Zr$_2$Pd$_2$GaBi [I$\bar{4}$2d, #122], (101) surface plane, outermost layer half a layer of Pd, subsurface ZrBi, Pd and ZrGa by DFT (r2SCAN) → outward relaxation of surface Pd atoms relative to the slab center -0.25 Å
Cu$_3$(AsF$_6$)F$_6$ [Im$\bar{3}$m, #229], (211) surface plane, outermost layer half a layer of Cu, subsurface F by DFT (r2SCAN) → workfunction 8.24 eV
Y$_2$ZnSe$_4$ spinel, (100) surface plane, outermost layer half a layer of Zn, subsurface Y$_2$Se$_4$, from the bulk band edges by hybrid DFT (HSE06) → electron affinity (EA) 4.99 eV
HfSe$_2$ [P$\bar{3}$m1, #164] by r2SCAN+rVV10 → χ (monolayer) 4.95 eV, out-of-plane distance between a layer's outermost nuclei 3.12 Å, lattice strain on going from bulk to free-standing monolayer 0.0 %, repeat distance per layer in the bulk 6.21 Å, closest interlayer contact distance 3.77 Å
C [Fd$\bar{3}$m, #227], Mg on a lattice site neighboring Si on a lattice site by DFT (r2SCAN) → binding energy E$_b$ (energy released on pairing) for Mg$_{\mathrm{C}}^{+}$ + Si$_{\mathrm{C}}^{0}$ → (Mg$_{\mathrm{C}}$-Si$_{\mathrm{C}}$)$^{+}$ 1.27 eV, binding energy E$_b$ (energy released on pairing) for Mg$_{\mathrm{C}}^{0}$ + Si$_{\mathrm{C}}^{0}$ → (Mg$_{\mathrm{C}}$-Si$_{\mathrm{C}}$)$^{0}$ 2.24 eV, binding energy E$_b$ (energy released on pairing) for Mg$_{\mathrm{C}}^{-}$ + Si$_{\mathrm{C}}^{0}$ → (Mg$_{\mathrm{C}}$-Si$_{\mathrm{C}}$)$^{-}$ 0.30 eV, binding energy E$_b$ (energy released on pairing) for Mg$_{\mathrm{C}}^{2-}$ + Si$_{\mathrm{C}}^{0}$ → (Mg$_{\mathrm{C}}$-Si$_{\mathrm{C}}$)$^{2-}$ -1.48 eV
LaGaTe$_2$ [P2$_1$/m, #11], Se dopant on a Te site, Wyck. 2e, frac. coords 0.7 0.25 0.42, defect's lowest-energy growth limit by r2SCAN+rVV10 with HSE06 band edges → formation energy at the VBM for charge state 0 0.31 eV
V$_2$Pd$_3$ [I4/mmm, #139], (101) surface plane, outermost layer half a layer of Pd, subsurface Pd and V by DFT (r2SCAN) → workfunction 4.24 eV
MgInAlTe$_4$ [I$\bar{4}$, #82], Al vacancy, at the defect's most favorable μ limit by r2SCAN+rVV10 with HSE06 band edges → midgap formation energy 1.97 eV